First-principles data

ordered Hf0.5Zr0.5TiAs (I4mm), neutral Hf vacancy, 30-atom cell, from the pure elements / DFT-PBEsol / defect formation energy 3.0 eV